Formula & Space group & Method & E(trial's own order) − E(lowest order found, collinear or not) [meV per magnetic atom] & Frozen-geometry noncollinear (NCL) energy gain [meV per magnetic atom] & Energy gain of noncollinear order over the lowest collinear state [meV per magnetic atom] & Stabilisation energy of non-coplanar magnetic order with respect to the lowest-energy planar or collinear order [meV per magnetic atom] & Stabilization energy of the lowest collinear or noncollinear state relative to the ferromagnet [meV per magnetic atom] & Magnetisation with non-collinear order allowed [T] \\
\hline
Cu$_{3}$O$_{4}$Tl & #225 & r2SCAN+U & 0.0 & 0.0 & 0.0 & 0.0 & 67 & 0.00 \\